Computed values

| formula | space group | functional | remark | result |
|---|---|---|---|---|
| Cd<sub>2</sub>NiGaO<sub>5</sub> | Ima2, #46 | r2SCAN meta-GGA | - | net magnetic moment μ 0.11 μB/atom |
| Ti2N2ClBr | Pmm2 | PBE+D3(BJ) | - | cell parameter a 3.298 Å; unit-cell parameter b 3.929 Å; c lattice constant 8.006 Å; D<sub>calc</sub> 3.828 g/cm3; mean nearest-neighbour distance 2.174 Å; minimum first-shell distance around N 2.001 Å |
| defect chalcopyrite CdAl<sub>2</sub>Te<sub>4</sub> | - | mBJ | - | calculated band gap 2.37 eV |
| Sn3Ge3N8 | Pm | DFT-LDA | doubtful: it includes the strain energy of another functional's geometry | formation enthalpy -0.17 eV/atom |